Simulation summary

At the r2SCAN level, triclinic Sr₃Au₂Sn₃Pb (space group P1̄, #2) (ordering with P1 symmetry, 0% of pairs unlike) (remark: doubtful: the cells may differ in a second way, such as a distortion that only some of them made, so their differences needn't come from the stated change) shows a density of states N(E) averaged over approximately EF ± 0.4 eV of 0.383 states/eV per atom and a configurational energy relative to the ordered Cm structure containing 33% unlike pairs of 4.551 meV atom⁻¹.
At the HSE06 level, tetragonal ZrTaRu₂ (space group P4/mmm, #123) shows a computed E_gap of 0.00 eV.
According to HSE06, orthorhombic CsRb₃P₂I₁₀ (space group Pmm2, #25) has a formation enthalpy of -0.92 eV per atom.
According to WC, Sr5La (space group P4/mmm) has a formation enthalpy of 0.04 eV per atom.